Calculated properties

Compound	Space group	Case	Theory	Computed bandgap [eV]
Cu12Al3Ge	Im-3m	-	vdW-DF3-opt2	0.0
TaZrSi	P4/nmm, #129	(100) surface plane, film 9.5 angstroms in thickness	HSE06	0.0